At the LDA level, cuprous chromite (space group C2/m) shows a net magnetic moment of 0.00 μB/atom.
According to PBE, V3CrPt2Ni10 (space group Pmm2) has a lattice constant a of 4.149 Å, a lattice constant b of 10.20 Å and a lattice constant c of 4.470 Å.
According to PBEsol, hexagonal LiO (space group P63/mmc) (-0.5% uniaxial strain along [11-20]) has a lowest optical phonon at the zone centre (negative if imaginary) of 133.3 cm⁻¹, a mean electronic relative permittivity of 3.211 and a long-wavelength refractive index (mean over directions) of 1.792.
According to PBE, a two-dimensional crystal of In2SeS (+1.2% equibiaxial in-plane strain) has a calculated smallest direct gap of 1.359 eV.
According to PBE, GeSi2O6 (space group C222) (+1.2% biaxial strain in the (001) plane) has a volume of 15.0 Å³/atom.
At the MACE-MPA-0+D3(BJ) (machine-learned potential) level, HfZrS4 (space group P-3m1) (uniaxial [1-100] strain of -4.5%) shows a volume of 21.4 Å³/atom.
At the PBEsol level, MgCd2SeTe2 (space group Cm) (uniaxial [010] strain of -1.5%) shows a lattice constant a of 14.87 Å, a lattice constant b of 4.419 Å, a lattice constant c of 6.375 Å, a density of 5.118 g/cm³, a mean distance to the nearest neighbour of 2.665 Å and a shortest distance from Mg to its first shell of neighbours of 2.563 Å.
According to PET-MAD-S 1.6 (machine-learned potential), a sheet of Hf2Zr3S10 (+1.2% biaxial strain in its plane) (remark: without LO-TO splitting) has a highest zone-center phonon frequency of 343 cm-1.